Q: What does DFT (r2SCAN) give for Sr3Pt2O7 (Cmc2_1)?
A: The shear modulus is 57 GPa and the Young's modulus is 150 GPa.

Q: What does DFT (r2SCAN) give for Zn3V2O8 (P-1)?
A: The shear modulus is 31 GPa and the Young's modulus is 82 GPa.

Task: estimate the DFT (r2SCAN) result for ZrW2O8 (P213).
Answer: shear modulus 32 GPa and Young's modulus 88 GPa

Task: estimate the r²SCAN+rVV10 result for AuInTe2 (P-4m2).
Answer: shear modulus 14 GPa and Young's modulus 39 GPa